DFT results

Ta5NbN6 (space group P-62m) by MACE-MPA-0 (machine-learned potential) → G_VRH 90.07 GPa, E_VRH 249.0 GPa, elastic stiffness coefficient c11 470.9 GPa, elastic stiffness coefficient c12 327.2 GPa, elastic stiffness coefficient c13 262.3 GPa, elastic stiffness coefficient c33 530.4 GPa
Ru4GeB (space group P4mm) by DFT-r2SCAN → mean atomic volume 13.1 A^3/atom
FePd₂Pt (space group Fmmm, No. 69) by SevenNet-l3i5 (machine-learned potential) → bulk modulus K 202 GPa
PdTeSe (space group P3m1, No. 156), S_Se, substituted fraction x = 1/9 by PET-OMat-S (machine-learned potential) → substitution energy E_sub 0.24 eV
θ-tantalum nitride (space group P6̄m2, No. 187), (112̄0) slab, 10.2 Å slab by DFT-PBEsol → E_surf 3.46 J/m2
TiSiC2 (space group P63mc), (11-20) surface, 8.0 Å film by DFT-PBE → E_surf 1.77 J/m2
ordered ZnS₀.₆Se₀.₄ (space group R3m, No. 160), (112̄0) slab, 3.9 Å slab by DFT-PBE → EA 3.26 eV
Ag3In, (10-10) film, about 8 Å thick, with Au for the outermost In by DFT (LDA) (remark: doubtful) → near-Fermi-level density of states (DOS, window half-width ≈ 0.2 eV) 0.321 states/eV per atom
ordered BaZr₀.₅Ti₀.₅O₃ (space group P4mm, No. 99) by DFT-PBEsol → ε(0) 55.3
TiVO4 (space group P21) by MACE-MPA-0 (machine-learned potential) → mean atomic volume 11.7 A^3/atom
wakefieldite (yttrium orthovanadate), (110) slab, 7.5 Å slab by DFT-PBEsol → theoretical smallest valence-to-conduction band gap at the same k-point 2.705 eV [expt.: bulk YVO4 (I41/amd): band gap = 3.5 eV]
InGa₂PAs₂ (space group Imm2, No. 44), (100) slab, 6.1 Å slab by HSE06@PBE → theoretical electronic band gap 0.86 eV